Simulation summary

Calculations on the (001) face of GeSiO₄ in #14 (thickness t = 7.0 Å) with PBE+D3 yield a conduction band minimum below the vacuum level of 4.30 eV.

With HSE06@PBE, we obtain for a sheet of Pt3S3Te2Se (remark: doubtful) a conduction band minimum below the vacuum level of 3.76 eV.

With optB88-vdW, we obtain for a two-dimensional crystal of MoWTe₄ in #12 (layer count 2) a conduction band minimum below the vacuum level of 3.91 eV.

Measurements on the (110) surface of GaSb (F-43m) find an electron affinity of 4.06 eV (single crystal, (110) face, photoelectric threshold minus gap). With r2SCAN, we obtain for the (110) face of zinc-blende gallium antimonide (thickness t = 13.0 Å) a conduction band minimum below the vacuum level of 4.02 eV.

With r2SCAN+rVV10, we obtain for the (010) face of InScLa₂O₆ in #14 (thickness t = 5.9 Å) a conduction band minimum below the vacuum level of 2.40 eV.

Calculations on the (010) surface of MgSiSb2 in Pna21 (13.5 Å film) with PBE+D3(BJ) yield a conduction band minimum below the vacuum level of 3.94 eV.

With PBE+D3(BJ), we obtain for a two-dimensional crystal of Sn₃ZrSe₈ in #164 (layer count 2) a conduction band minimum below the vacuum level of 5.69 eV.

Calculations on a sheet of HfSSe in P3m1 (5 layers) with PBE0@PBE (remark: doubtful: the k-mesh, or the interpolation on it, may be too coarse) yield a conduction band minimum below the vacuum level of 4.40 eV.